DFT results

Crystal  Space group  Method  Occupation n_6d per Pu atom  Occupation n_5f per Pu atom  Mean energy of the filled plutonium 5f states measured from the valence band edge [eV]  Occupation n_4p per Br atom  Mean energy of the filled bromine 4p states measured from the valence band edge [eV]  Occupation n_3p per Cl atom
Pu2BrCl8  P-1  r2SCAN+rVV10  2.2  4.9  -1.21  5.0  -1.81  5.2